MgIrGe (space group #189), 193Ir Mössbauer effect
functional: r2SCAN
quadrupole splitting (Ir): 3.19 mm/s
field gradient Vzz (Ir): 20.7 ×10²¹ V/m²
field gradient's asymmetry (Ir): 0.01

MnCo2AuN (space group P4/mmm), 197Au Mössbauer spectrum
functional: r2SCAN
quadrupole splitting (Au): 0.20 mm/s
field gradient Vzz (Au): 1.90 ×10²¹ V/m²
field gradient's asymmetry (Au): 0.00